formula	space group	functional	result	experiment
CaO	P63/mmc	PET-OMAD-S (machine-learned potential)	isotropic shear modulus μ (Hill approximation) 35.74 GPa; aggregate Young's modulus Y (VRH) 94.94 GPa; energy relative to the rock-salt phase 86.62 meV atom⁻¹; ν (Hill average) 0.328	CaO (Fm-3m): Young's modulus 200 GPa (ceramic); CaO (lime, Fm-3m): shear modulus 76.1 GPa (polycrystal, 298 K, 98% dense, ultrasonic interferometry), Poisson's ratio 0.21
Ca2Cu3	Immm	PET-OMat-S (machine-learned potential)	isotropic shear modulus μ (Hill approximation) 23.77 GPa; aggregate Young's modulus Y (VRH) 61.75 GPa; ν (Hill average) 0.299; isotropic aggregate VP 4.308 km/s; transverse sound velocity vt of the polycrystalline aggregate 2.307 km/s; θD from elastic constants 281.9 K	-
rhombohedral PtW3Hf2	R-3m	PET-OMat-S (machine-learned potential)	isotropic shear modulus μ (Hill approximation) 80.81 GPa; aggregate Young's modulus Y (VRH) 215.8 GPa; stiffness matrix element C11 330.1 GPa; stiffness matrix element C12 172.8 GPa; stiffness matrix element C13 151.3 GPa; stiffness matrix element C33 357.2 GPa	-
Nb2Os	P-3m1	MACE-MPA-0 (machine-learned potential)	isotropic shear modulus μ (Hill approximation) 81.98 GPa; aggregate Young's modulus Y (VRH) 223.7 GPa; stiffness matrix element C11 393.6 GPa; stiffness matrix element C12 234.6 GPa; stiffness matrix element C13 220.6 GPa; stiffness matrix element C33 341.4 GPa	-
hexagonal Al2In3Ti3	P-62m	SevenNet-l3i5 (machine-learned potential)	isotropic shear modulus μ (Hill approximation) 34.15 GPa; aggregate Young's modulus Y (VRH) 90.40 GPa; stiffness matrix element C11 122.3 GPa; stiffness matrix element C12 66.35 GPa; stiffness matrix element C13 69.03 GPa; stiffness matrix element C33 114.5 GPa	-
monoclinic In4Se3S	Pm	rVV10	isotropic shear modulus μ (Hill approximation) 13.09 GPa; aggregate Young's modulus Y (VRH) 34.04 GPa; max. Γ phonon freq. (computed cell) 254.7 cm⁻¹; enthalpy of mixing ΔH_mix from the R-3m end members InS and InSe 3.165 meV atom⁻¹; ν (Hill average) 0.300	-
Ga3AlP3Sb	Amm2	GFN1-xTB (tight binding)	isotropic shear modulus μ (Hill approximation) 33.13 GPa; aggregate Young's modulus Y (VRH) 85.42 GPa; ν (Hill average) 0.289; Vickers hardness (empirical model) 5.003 GPa; isotropic aggregate VP 5.280 km/s; transverse sound velocity vt of the polycrystalline aggregate 2.876 km/s	-
monoclinic NbScSr2O6	C2/m	MACE-MPA-0+D3(BJ) (machine-learned potential)	isotropic shear modulus μ (Hill approximation) 74.21 GPa; aggregate Young's modulus Y (VRH) 191.1 GPa; ν (Hill average) 0.287; isotropic aggregate VP 6.978 km/s; transverse sound velocity vt of the polycrystalline aggregate 3.812 km/s; θD from elastic constants 534.2 K	-
cubic Sn3AlPd2	Pn-3m	PET-OMAD-S (machine-learned potential)	isotropic shear modulus μ (Hill approximation) 23.49 GPa; aggregate Young's modulus Y (VRH) 64.81 GPa; max. Γ phonon freq. (computed cell) 198.8 cm⁻¹; enthalpy of mixing ΔH_mix from the Fm-3m end members PdAl2 and PdSn2 23.27 meV atom⁻¹; ν (Hill average) 0.380; isotropic aggregate VP 3.911 km/s	-
In3GaAl3Sb7	R3m	PBEsol	isotropic shear modulus μ (Hill approximation) 24.48 GPa; aggregate Young's modulus Y (VRH) 62.75 GPa; stiffness matrix element C11 84.00 GPa; stiffness matrix element C12 32.33 GPa; stiffness matrix element C13 26.78 GPa; stiffness matrix element C33 91.92 GPa	-
tetragonal HgLaPO	P4/nmm	PBEsol	isotropic shear modulus μ (Hill approximation) 32.31 GPa; aggregate Young's modulus Y (VRH) 84.86 GPa; stiffness matrix element C11 168.0 GPa; stiffness matrix element C12 47.54 GPa; stiffness matrix element C13 49.38 GPa	-
rhombohedral CsCaSCl	R3m	LDA	isotropic shear modulus μ (Hill approximation) 16.83 GPa; aggregate Young's modulus Y (VRH) 43.94 GPa; stiffness matrix element C11 53.86 GPa; stiffness matrix element C12 27.19 GPa; stiffness matrix element C13 26.32 GPa	-
tetragonal AlZn2Cu	I-4m2	PET-OMat-S (machine-learned potential)	isotropic shear modulus μ (Hill approximation) 11.28 GPa; aggregate Young's modulus Y (VRH) 32.50 GPa; stiffness matrix element C11 133.8 GPa; stiffness matrix element C12 72.43 GPa; stiffness matrix element C13 72.09 GPa; stiffness matrix element C33 124.1 GPa	-
tetragonal AuCaSi3	I4mm	PET-MAD-S 1.6 (machine-learned potential)	isotropic shear modulus μ (Hill approximation) 30.91 GPa; aggregate Young's modulus Y (VRH) 83.23 GPa; stiffness matrix element C11 117.3 GPa; stiffness matrix element C12 79.43 GPa; stiffness matrix element C13 65.28 GPa; stiffness matrix element C33 159.5 GPa	-
HfCu3SeS3	R3m	PET-MAD-S 1.6 (machine-learned potential)	isotropic shear modulus μ (Hill approximation) 18.69 GPa; aggregate Young's modulus Y (VRH) 47.20 GPa; max. Γ phonon freq. (computed cell) 382.3 cm⁻¹; enthalpy of mixing ΔH_mix from the P-43m end members HfCu3S4 and HfCu3Se4 -6.257 meV atom⁻¹; ν (Hill average) 0.263; isotropic aggregate VP 3.327 km/s	-
HfNbCSn	P-6m2	PET-MAD-S 1.6 (machine-learned potential)	isotropic shear modulus μ (Hill approximation) 77.18 GPa; aggregate Young's modulus Y (VRH) 193.5 GPa; stiffness matrix element C11 218.8 GPa; stiffness matrix element C12 69.16 GPa; stiffness matrix element C13 98.98 GPa; stiffness matrix element C33 206.7 GPa	-
monoclinic Sn3Si4Ge2C3	Cm	SevenNet-l3i5 (machine-learned potential)	isotropic shear modulus μ (Hill approximation) 33.47 GPa; aggregate Young's modulus Y (VRH) 88.80 GPa; max. Γ phonon freq. (computed cell) 759.7 cm⁻¹; enthalpy of mixing ΔH_mix from the R3m end members SnGe2C and SnSi2C 55.65 meV atom⁻¹; ν (Hill average) 0.327; Vickers hardness (empirical model) 5.054 GPa	-
rhombohedral GaAu2Sr	R-3m	SevenNet-0 (machine-learned potential)	isotropic shear modulus μ (Hill approximation) 16.77 GPa; aggregate Young's modulus Y (VRH) 45.90 GPa; stiffness matrix element C11 86.99 GPa; stiffness matrix element C12 52.31 GPa; stiffness matrix element C13 45.42 GPa; stiffness matrix element C33 68.94 GPa	-
tetragonal In2Pd3W	P4/mmm	PET-OMat-S (machine-learned potential)	isotropic shear modulus μ (Hill approximation) 42.89 GPa; aggregate Young's modulus Y (VRH) 117.0 GPa; stiffness matrix element C11 207.1 GPa; stiffness matrix element C12 101.1 GPa; stiffness matrix element C13 123.9 GPa; stiffness matrix element C33 172.6 GPa	-
tetragonal Al2SrTe4	P4/nbm	PET-OMAD-S (machine-learned potential)	isotropic shear modulus μ (Hill approximation) 16.63 GPa; aggregate Young's modulus Y (VRH) 41.05 GPa; stiffness matrix element C11 39.51 GPa; stiffness matrix element C12 17.89 GPa; stiffness matrix element C13 13.48 GPa; stiffness matrix element C33 67.22 GPa	-
Rb2CdO2	I4/mmm	PET-OMat-S (machine-learned potential)	isotropic shear modulus μ (Hill approximation) 11.50 GPa; aggregate Young's modulus Y (VRH) 29.66 GPa; stiffness matrix element C11 32.83 GPa; stiffness matrix element C12 11.04 GPa; stiffness matrix element C13 18.07 GPa; stiffness matrix element C33 67.95 GPa	-
Cd3MgSe3Te	P3m1	PET-MAD-S 1.6 (machine-learned potential)	isotropic shear modulus μ (Hill approximation) 13.05 GPa; aggregate Young's modulus Y (VRH) 35.62 GPa; stiffness matrix element C11 63.82 GPa; stiffness matrix element C12 35.29 GPa; stiffness matrix element C13 30.91 GPa; stiffness matrix element C33 72.48 GPa	-
In5N2PSb2	Cm	SevenNet-l3i5 (machine-learned potential)	isotropic shear modulus μ (Hill approximation) 16.98 GPa; aggregate Young's modulus Y (VRH) 46.47 GPa; max. Γ phonon freq. (computed cell) 402.6 cm⁻¹; ν (Hill average) 0.368; Vickers hardness (empirical model) 2.564 GPa; isotropic aggregate VP 3.703 km/s	-
MgLa2N2	I4/mmm	PET-MAD-S 1.6 (machine-learned potential)	isotropic shear modulus μ (Hill approximation) 56.09 GPa; aggregate Young's modulus Y (VRH) 139.8 GPa; stiffness matrix element C11 166.0 GPa; stiffness matrix element C12 73.46 GPa; stiffness matrix element C13 57.88 GPa; stiffness matrix element C33 126.2 GPa	-
CaLaAuGa	F-43m	PET-OMat-S (machine-learned potential)	isotropic shear modulus μ (Hill approximation) 20.41 GPa; aggregate Young's modulus Y (VRH) 54.17 GPa; stiffness matrix element C11 69.09 GPa; stiffness matrix element C12 43.68 GPa; stiffness matrix element C44 28.05 GPa; ν (Hill average) 0.327	-
monoclinic ZnNa2GeS3Te	Cm	SevenNet-0 (machine-learned potential)	isotropic shear modulus μ (Hill approximation) 9.79 GPa; aggregate Young's modulus Y (VRH) 26.43 GPa; ν (Hill average) 0.350; isotropic aggregate VP 3.530 km/s; transverse sound velocity vt of the polycrystalline aggregate 1.695 km/s; θD from elastic constants 194.4 K	-
RbTlGeCl5Br	Imm2	PBEsol	isotropic shear modulus μ (Hill approximation) 7.82 GPa; aggregate Young's modulus Y (VRH) 20.12 GPa; max. Γ phonon freq. (computed cell) 300.1 cm⁻¹; enthalpy of mixing ΔH_mix from the I4mm end members Rb2GeCl5Br and Tl2GeCl5Br 1.408 meV atom⁻¹; ν (Hill average) 0.286; isotropic aggregate VP 2.472 km/s	-
monoclinic Cu2B2STe3	C2	PET-MAD-S 1.6 (machine-learned potential)	isotropic shear modulus μ (Hill approximation) 44.12 GPa; aggregate Young's modulus Y (VRH) 112.1 GPa; max. Γ phonon freq. (computed cell) 564.3 cm⁻¹; ν (Hill average) 0.270; isotropic aggregate VP 4.844 km/s; transverse sound velocity vt of the polycrystalline aggregate 2.719 km/s	-
cubic TlAuYLi	F-43m	PBEsol	isotropic shear modulus μ (Hill approximation) 38.91 GPa; aggregate Young's modulus Y (VRH) 100.4 GPa; stiffness matrix element C11 107.8 GPa; stiffness matrix element C12 65.79 GPa; stiffness matrix element C44 58.72 GPa; ν (Hill average) 0.290	-
Co4Ni	I4/m	PET-OMat-S (machine-learned potential)	isotropic shear modulus μ (Hill approximation) 94.83 GPa; aggregate Young's modulus Y (VRH) 239.6 GPa; stiffness matrix element C11 274.7 GPa; stiffness matrix element C12 104.3 GPa; stiffness matrix element C13 130.3 GPa; stiffness matrix element C33 240.1 GPa	-
tetragonal PdNiTi2La	I4mm	MACE-MPA-0 (machine-learned potential)	isotropic shear modulus μ (Hill approximation) 21.46 GPa; aggregate Young's modulus Y (VRH) 59.66 GPa; stiffness matrix element C11 124.9 GPa; stiffness matrix element C12 73.09 GPa; stiffness matrix element C13 77.62 GPa; stiffness matrix element C33 107.1 GPa	-
rhombohedral MoVTa2C4	R3m	SevenNet-l3i5 (machine-learned potential)	isotropic shear modulus μ (Hill approximation) 109.0 GPa; aggregate Young's modulus Y (VRH) 292.7 GPa; stiffness matrix element C11 459.1 GPa; stiffness matrix element C12 224.6 GPa; stiffness matrix element C13 246.4 GPa; stiffness matrix element C33 440.2 GPa	-